compound  case  theory  remark  principal ¹¹B hyperfine coupling constant of smallest magnitude [MHz]  principal ¹¹B hyperfine coupling constant with the second-largest absolute value [MHz]  principal ¹¹B hyperfine coupling constant with the largest absolute value [MHz]  core contribution to A_iso(¹¹B) [MHz]
h-boron nitride  Be_B–C_N, at the measured lattice, charge 0, spin 1, about C2v symmetry, nucleus: B with 3 N at 1.42 to 1.47 Å, 4.02 Å from the atom with the most spin, mean of 2 alike  HSE06  the ground state is unsure; in a test radical the isotropic part was over 25% off the all-electron value  2.54  2.83  5.48  -0.46